Computed values

rMS-RPBEl run on Nb₃ScBa₄O₁₂ in Im3̄m, neutral V_Nb, 40-site supercell finished: D(E) averaged from about 0.4 eV below to about 0.4 eV above E_F = 0.164 states/eV per atom
r2SCAN+SOC run on Ti4V2PdAu in Pm finished: D(E) averaged from about 0.4 eV below to about 0.4 eV above E_F = 0.937 states/eV per atom
HSE06 run on Al₉MoNbTa in Fmm2, Fe_Al (next to 8 Al, 2 Nb and 2 Ta), 1 out of 27 finished: D(E) averaged from about 0.4 eV below to about 0.4 eV above E_F = 0.126 states/eV per atom, spin polarization ratio near the Fermi energy = -20.67 %, net spin magnetization integrated over the cell = 2.929 Bohr magnetons, largest local magnetic moment (spin contribution) = 2.893 Bohr magnetons
WC run on AlAuTa₂ in P4mm, (110) face, 4.0 Å thin film finished: D(E) averaged from about 0.2 eV below to about 0.2 eV above E_F = 0.923 states/eV per atom
r2SCAN+D3(BJ) run on AlBiSe in P21/m, sheet, 1 layer finished: formation energy per atom = -0.42 eV per atom
r2SCAN run on Hf4C3S in P63/mmc, neutral C-on-S antisite, 48-atom cell finished: mean radial displacement of the defect's first coordination shell (positive outward) = -0.182 Å, maximum host-atom displacement = 0.186 Å
rev-vdW-DF2 run on CuBaSi in P4/nmm, (100) face, 8.3 Å thin film (remark: doubtful) finished: D(E) averaged from about 0.2 eV below to about 0.2 eV above E_F = 0.431 states/eV per atom
PBEsol run on GaAuCa₂ in Fm3̄m, neutral Heᵢ, 32-atom supercell, elemental reference states finished: defect formation energy = 1.71 eV
HSE12s run on HfNi6Si4 in P-6m2, neutral Ni vacancy (12-fold site), 33-atom cell (remark: doubtful: the average over energy may be far from the value at the Fermi level itself, and can even change the other way) finished: D(E) averaged from about 0.4 eV below to about 0.4 eV above E_F = 0.350 states/eV per atom
r2SCAN+D3(BJ) run on Cd₃Ag₃Mg₂ in P6̄m2, neutral V_Cd, 24-site supercell (remark: doubtful) finished: D(E) averaged from about 0.4 eV below to about 0.4 eV above E_F = 0.279 states/eV per atom
r2SCAN run on Al₃NiTi₂ in P6₃/mmc, (101̄0) face, 8.8 Å thin film (remark: doubtful) finished: surface energy γ = 1.81 J m-2
r2SCAN run on KInO2 in P63/mmc finished: cell volume per atom = 14.5 Å3/atom
r2SCAN run on ordered Mg₀.₅Zn₀.₅S in Pmn2₁, (110) face, 10.1 Å thin film finished: surface energy γ = 0.54 J m-2
PBEsol run on Au₈Co in I4/mmm, (100) face, 13.0 Å thin film (remark: not the ground state) finished: net magnetization = 0.20 μB/atom
r2SCAN run on Al3B2P4As in Cm, Si substituting for Al (next to 1 As and 3 P), 1 in 21 (remark: doubtful) finished: substitution energy E_sub = 1.57 eV
PBEsol run on NiIr₄ in C2/m finished: D(E) averaged from about 0.4 eV below to about 0.4 eV above E_F = 1.147 states/eV per atom, spin polarization ratio near the Fermi energy = -1.28 %, largest local magnetic moment (spin contribution) = 0.055 Bohr magnetons